Computed values

Within harmonic transition-state theory on optB88-vdW//rev-vdW-DF2, the elementary step Al(CH3)2ClI(ads) + Cu(ads) → Al(CH3)ClI(ads) + Cu(CH3)(ads) on η2-CuAl(001) (Al/Cu termination, axes b < c < a) (remark: the same calculation in rev-vdW-DF2 missed its lab check on barriers) is found to have a common logarithm of the rate constant of the forward reaction in s⁻¹ per site, at 200 °C and unit coverages of -1.2, a common logarithm of the rate constant of the forward reaction in s⁻¹ per site, at 300 °C and unit coverages of 1.1, a common logarithm of the rate constant of the forward reaction in s⁻¹ per site, at 400 °C and unit coverages of 2.8 and a log10 of the reverse rate coefficient in s⁻¹ per surface site at 300 °C, for unit coverages of the reacting species of -3.0.
an unsupported (110) slab of rutile GeO2 (space group P42/mnm) containing 4 cation layers ((2×1) cell, 4 HF(ads)/36 Å² on each side) was studied in r2SCAN+rVV10 (remark: not checked against measurements; some molecules are loosely bound and turn easily; sensitive to the arrangement of H), where its absolute electrostatic potential energy difference between the vacuum regions on either side of the slab equals 0.01 eV and its IP − IP_bare (each from the bulk valence band edge and averaged over both faces) equals -0.05 eV.
Within RPBE on r2SCAN geometries, the recoil ejection of MoH from the surface of initially adsorbate-free Mo(110) slab with H added at an areal density of 21.5 nm⁻² (collective kick of the MoH unit (shared ligands in) along the surface normal, outward, 10 Mo–Mo, 3 Mo–H and 1 H–Mo bonds to the surface, Mo at −1.17 Å relative to the highest atom, 0.84 nm² cell, 0 K) (remark: the same calculation in r2SCAN missed its lab check on differences between elements' cohesive energies) is found to have a frozen-geometry removal energy E_rem of neutral MoH of 8.42 eV.
The recoil ejection of OSiF2(OH) from the surface of a-SiO2 with free OH (reconstructed) + 5.5 HF nm⁻² (outward momentum normal to the surface imparted to the entire OSiF2(OH) moiety, attached via 1 O–Si bond with its O lying 2.54 Å beneath the topmost atom, 1.45 nm² simulation cell, 0 K) was studied in r2SCAN molecular dynamics (remark: not checked against measurements; a learned potential made the glass), where its estimated asymptotic outward kinetic energy of OSiF2(OH) for an initial recoil energy of 14.4 eV equals 0.35 eV and its estimated asymptotic outward kinetic energy of OSiF2(OH) for an initial recoil energy of 17.06 eV equals 5.14 eV.
a near-interface V_Si at SiO2/4H-SiC(1-100) (site bonded to 3 C + 1 O, 4H-SiC region, 0.2 Å from interface 2) was studied in hybrid DFT (HSE06) (remark: one site in one model; the defect moves or rebonds away from this site; this method missed its lab check; includes rebonding), where its mass-weighted distortion ΔQ (0/-2) equals 13.7 amu^½ Å.
polar orthorhombic (Pca21) HfO2 with Sc on 6.25% of the cation sites and compensating vacancies on 1.56% of the O sites ((001) film at +2% biaxial strain, one quasi-random Hf30Sc2O63 cell, uniform polarization reversal with the polar and spacer layers swapping roles) was studied in r2SCAN+rVV10 (remark: not checked against measurements; the path passes a structure below both polar states), where its ΔE_sw (switching barrier) equals 19.3 meV per formula unit.
Within PBEsol on HSE06 geometries, the Y(Al)–Ge(Al) pair in AlN (charge 0, spin 1/2, about C1 symmetry, nucleus: Al with 4 N at 1.87 to 1.90 Å, 3.17 Å from the atom with the most spin) (remark: this charge is never the stable one) is found to have an aluminum-27 nuclear quadrupole coupling eQV_zz/h of -1.96 MHz and an integrated spin magnetization in the atom's Voronoi volume of 0.012 electrons.
the reaction Ru(chd)(CO)3* → Ru(CO)3* + chd* on Ru(0001) precovered with 3.8 CO per nm² (1.59 nm² cell, chd: 1,3-cyclohexadiene) was studied in harmonic transition-state theory on RPBE//rev-vdW-DF2 (remark: only an estimate, as no saddle converged; may be too fast, as any rise to the separated fragments isn't counted), where its log10 of the forward rate constant in s⁻¹ at 200 °C equals -11.0, its log10 of the forward rate constant in s⁻¹ at 300 °C equals -6.7, its log10 of the forward rate constant in s⁻¹ at 400 °C equals -3.7 and its log10 of the reactive sticking coefficient at 300 °C, neglecting site blocking by the layer equals -20.7.
Cl(i) migration in CoSi in P213 (p(HCl) = p(H2) = 1 bar, assuming a dilute solution and no compound formation) was studied in r2SCAN+rVV10 + harmonic transition-state theory on rescaled r2SCAN geometries and vibrations (remark: not checked against measurements; the small cell strains the interstitial, raising its energy; the small cell strains the saddle, raising its energy; one saddle of the network is mostly a move of host atoms, with an assumed prefactor; an unconverged hop may be higher; a lower path may have been missed), where its log10 permeability in atoms/(m·s) at 100 °C equals -125.2, its log10 permeability in atoms/(m·s) at 400 °C equals -62.2 and its log10 permeability in atoms/(m·s) at 800 °C equals -33.0.
Within PBEsol on r2SCAN geometries, Sc diffusion via vacancies in MoN in Pnma (Mo-site substitution plus Mo vacancy, b < c < a cell convention) (remark: not checked against measurements; the perfect host can distort, which makes this less sure; a structure wasn't relaxed in its final electronic state; activation energies built on it missed their lab check) is found to have an activation energy for migration within the (100) plane of 3.18 eV, an upper bound on the migration barrier for three-dimensional diffusion of 3.66 eV and a highest transition-state energy among the impurity hops, referenced to the ground-state impurity–vacancy complex of 2.23 eV.
NO adsorbed on GaN(0001), with OH on three in four of the top Ga atoms and H2O on the rest (coverage 0.95 per nm², intact) was studied in HSE06-D3//r2SCAN+rVV10 (remark: not checked against measurements; the slab has an unscreened polarization field; the surface is metastable, as it has a lower form), where its E_ads (negative for stable adsorption) equals -0.18 eV.
The etch step (*N)2(*NH)SiF + H2O(g) → (*N)2SiF(OH)···*NH2 (H2O adding across the Si-N back bond (to *NH)) on a-Si3N4 slab carrying 4.3 F and 4.3 NH per nm² of surface (at the Si initially bonded to F (1.59 Å) and three N (1.69, 1.80 and 1.84 Å), 1.16 nm² cell) was studied in HSE06-D3(BJ)//r2SCAN+rVV10 (remark: not checked against measurements; one patch of a glass that a learned potential made; one site of one small amorphous model; the surface is metastable, as it has a lower form), where its pre-reaction adsorption energy (negative = favorable) equals -0.61 eV.
Within DD-PBE0 on HSE06 geometries, Nb on Hf's site next to interstitial F in monoclinic HfO2 in P21/c (charge -2, spin 1, about C1 symmetry, nucleus: Hf with 7 O at 2.07 to 2.23 Å, 3.47 Å from the atom with the most spin) (remark: hardly checked against measurements for such a metal; the isotropic part lacks core polarization) is found to have an isotropic hyperfine coupling constant of ¹⁷⁷Hf of 6.33 MHz and a dipolar ¹⁷⁷Hf hyperfine coupling constant T (A∥ = a_iso + 2T) of 0.22 MHz.
chlorine transfer to the surface (Si2Cl6* → SiCl2SiCl3* + Cl*) on tetragonal MoSi2(112) with Si termination and an initial Cl adatom density of 6.5 nm⁻² (1.24 nm² of surface per periodic cell) was studied in rev-vdW-DF2 (remark: this method missed its lab check on clean surfaces' barriers; the surface itself rearranges; the saddle has no imaginary mode on a rigid slab; the layer rearranges into a higher form than its reference, and a lower one may exist; may include a further rebuilding of the surface; the barrier may be too low, as DFT didn't follow the whole path), where its transition-state energy relative to the adsorbed reactant equals 1.81 eV.
a lone Cu adatom on stepped Zn(0001) at the B step (triangular microfacet) was studied in r2SCAN+rVV10, where its shortest distance to an Zn atom at the bottom of the step equals 2.35 Å, its q_B at the foot of the step equals -0.15 e and its magnitude of the Hirshfeld spin moment at the step's foot equals 0.00 Bohr magnetons.
Within LAK on r2SCAN geometries, an H atom (of a hydroxyl; nearest O at 0.969 and 2.41 Å; its O has Zn at 2.03 Å (which has 4 O), Zn at 2.11 Å (3 O), Zn at 2.16 Å (4 O)) at interstitial H (charge -1; as a hydroxyl; nearest metals Zn at 2.4 Å, Zn at 2.4 Å, Zn at 2.7 Å, Zn at 2.8 Å and Zn at 2.9 Å) in amorphous oxide of In and Zn in the atomic ratio 1:3 (remark: such values missed their lab check, which had only other elements; a learned potential made the glass; it may ionize in a larger cell; metals trap two of the electrons, and in HSE06 such forms are almost never as stable as charge +1; includes a lasting rearrangement of the glass) is found to have a ²H QCC (C_Q) of 0.298 MHz and a quadrupolar asymmetry parameter η_Q of 0.06.